{"compound": "monoclinic Ge₂BiSbSe₅", "space_group": "Cm", "method": "DFT (PBEsol)", "calculated Eg [eV]": 0.00}
{"compound": "Cu6TeSe6", "space_group": "R-3m", "method": "HSE06 hybrid DFT", "V/N [Å³ per atom]": 20.9}
{"compound": "tetragonal Au₂CdSiTe₄", "space_group": "I4̄2m", "method": "r2SCAN meta-GGA", "G_Hill [GPa]": 16.14, "VRH Young's modulus [GPa]": 43.93, "C11 [GPa]": 67.26, "C12 [GPa]": 46.11, "C13 [GPa]": 45.65, "C33 [GPa]": 63.06}
{"compound": "hexagonal ZrS₂", "space_group": "P6₃mc", "method": "r2SCAN+D3(BJ)", "V/N [Å³ per atom]": 23.0}
{"compound": "tetragonal ordered Rb₀.₅Na₀.₅InSi", "space_group": "P4mm", "method": "r2SCAN meta-GGA", "volumetric mass density [g/cm³]": 3.807, "average nearest-neighbor distance [angstrom]": 3.000, "cell parameter a [angstrom]": 4.509, "⟨dNN⟩ (In site, 4-fold coordination) [angstrom]": 2.805}
{"compound": "monoclinic ZnCd₅S₄Se₂", "space_group": "Cm", "method": "r2SCAN meta-GGA", "volumetric mass density [g/cm³]": 4.965, "average nearest-neighbor distance [angstrom]": 2.503, "cell parameter a [angstrom]": 15.39, "cell length b [angstrom]": 4.140, "c [angstrom]": 9.944, "cell angle beta (conventional cell) [°]": 105.3}
{"compound": "Zn2VO4", "space_group": "C2/m", "method": "rMS-RPBEl", "magnetic moment [Bohr magnetons per atom]": 0.14}
{"compound": "monoclinic Nb₈Ni₃Ru", "space_group": "C2/m", "method": "r2SCAN meta-GGA", "DOS within ~0.4 eV of EF [states/eV per atom]": 0.950}